Calculated properties

At the PBEsol level, the (10-10) facet of hafnium iridium gallium germanide (Hf₃Ir₃GaGe₂) (space group P-62m, #189) (film 11.3 angstroms in thickness) shows a surface energy of 2.65 J/m².